Calculations on Zn3STe2 in #24 with HSE yield a configurational energy (C222 ordering taken as zero) of 6.331 meV/atom.
Calculations on Hf4TaC5 in #87 with HSE yield a D(E) averaged from about 0.2 eV below to about 0.2 eV above EF of 0.136 states/eV per atom.
With MACE-MPA-0 (machine-learned potential), we obtain for CdZn4Se3Te2 in #8 a bulk modulus B of 47 GPa.
Calculations on La2Cr2C3 in #12 with r²SCAN yield a D(E) averaged from about 0.2 eV below to about 0.2 eV above EF of 0.625 states/eV per atom.
With GGA-PBEsol, we obtain for Sr5CaHg4 in #123 a D(E) averaged from about 0.2 eV below to about 0.2 eV above EF of 0.732 states/eV per atom.
Calculations on La2RhPdB2N2 in #21 with PET-OMat-S (machine-learned potential) yield an isotropic aggregate VS of 2.846 km/s and a Debye temperature from elastic constants of 390.1 K.
Calculations on CdHgS2 in #33 with HSE yield a unit cell dimension a of 7.241 angstrom, a b lattice parameter of 8.354 angstrom, a lattice parameter c of 6.808 angstrom, a ρ of 6.083 g/cc and a mean NN distance of 2.550 angstrom.
Calculations on Ti5Zn2Al in #139 with GGA-PBEsol yield an elastic stiffness constant C33 of 161.4 GPa, an elastic stiffness constant C44 of 97.60 GPa, a Poisson's ratio (Voigt–Reuss–Hill average) of 0.291, a longitudinal sound velocity vl (polycrystalline) of 6.095 km/s, an isotropic aggregate VS of 3.307 km/s and a Debye temperature from elastic constants of 440.8 K.